- low-density a-InGaZnO<sub>4</sub> model with ρ = 4.75 g·cm⁻³, O atom (bonded to 1 In, 1 Ga and 1 Zn; 3.21 Å from the defect) at an O vacancy holding one H (charge -1; as H on metal; the missing O was bonded to 1 In and 2 Ga; nearest metals Ga at 1.6 Å, Ga at 1.8 Å, In at 2.3 Å, Zn at 3.2 Å and Zn at 3.2 Å): HSE06 on r2SCAN geometries (remark: such values missed their lab check; a learned potential made the glass; metals trap two of the electrons, and in HSE06 such forms are almost never as stable as charge +1) ¹⁷O quadrupole coupling C_Q (eQV_zz/h) 5.50 MHz
- amorphous In-Ga-Zn oxide (In:Ga:Zn = 4:2:3), O atom (bonded to 3 In; to 4 In without the defect; 2.59 Å from the defect) at interstitial H (charge -1; as a hydroxyl; nearest metals Zn at 2.4 Å, In at 2.6 Å, In at 2.6 Å, In at 3.0 Å and In at 3.0 Å): r²SCAN (remark: such values missed their lab check; a learned potential made the glass; it may ionize in a larger cell; metals trap two of the electrons, and in HSE06 such forms are almost never as stable as charge +1; includes a lasting rearrangement of the glass) ¹⁷O quadrupole coupling C_Q (eQV_zz/h) 4.60 MHz, EFG tensor asymmetry 0.88
- a-Ga-Zn-O (cation ratio Ga:Zn = 2:1), O atom (bonded to 3 Ga at 1.78 to 1.93 Å), pristine structure from quench run 1: HSE06 on r2SCAN geometries (remark: such values missed their lab check; a learned potential made the glass) ¹⁷O quadrupole coupling C_Q (eQV_zz/h) 5.54 MHz